Calculated properties

Formula	Symmetry	Method	Calculated band gap [eV]	lab value
stephanite (Ag$_5$SbS$_4$)	-	HSE06	1.6	band gap = 1.6 eV (stephanite)
Rb$_2$SrGe$_4$	R3m, rhombohedral	HSE06	1.5	-